Calculated properties

Q: What does PBEsol give for the orthorhombic NiBaGe (100) surface (space group #62) (slab thickness = 5.9 Å)?
A: The work function Φ is 1.79 eV.